DFT results

Within r²SCAN, the recoil ejection of SiF from the surface of Si(111), with one Cl on each top Si atom, then modified (Cl replaced by F: 7.8 per nm²) (kick along the outward normal to the group SiF as a whole, which has 3 Si-Si bonds to the surface and whose Si lies 1.61 Å below the highest atom, 1.15 nm² cell at 0 K) is found to have a mean length of its Si-Si bonds to the surface (before the kick) of 2.34 Å, a Si-F bond length within the group (before the kick) of 1.61 Å and a net charge of the group from Bader analysis before the impulse of -0.06 e.